Calculated properties

tetragonal Ba1 Ca5 Ga2 O2 in I4/mmm; r2SCAN+D4 (remark: doubtful: the cell and its end members may not have kept one structure); ΔE_mix vs. Pm-3m Ca3GaO and Pm-3m Ba3GaO 36.00 meV atom⁻¹
tetragonal Ba2 Ca1 Ga1 O1 in P4/mmm; r2SCAN+D4 (remark: doubtful: the cell and its end members may not have kept one structure); ΔE_mix vs. Pm-3m Ca3GaO and Pm-3m Ba3GaO 27.36 meV atom⁻¹